beta-lithium antimonide, -1.6% uniaxial strain along [110] / PBEsol+D3 / hole effective mass (harmonic mean over directions) 0.271 m_0 / total energy per atom referenced to zero strain 1.027 meV per atom / σ (uniaxial, tension positive) -1.293 GPa